Computed values

1. HgGeS (P21/m), neutral S vacancy: r2SCAN change of the net moment by a vacancy 0.00 μB
2. Te4 Zr1 (P2$_{1}$/m, No. 11): r2SCAN shear modulus 12 GPa, Young's modulus 29 GPa
3. Ti15VS32 (R-3m): r2SCANh volume 20 Å³/atom
4. Bi1 In1 Sn1(201) (Pnma, No. 62): r2SCAN+rVV10 surface energy 0.5 J/m2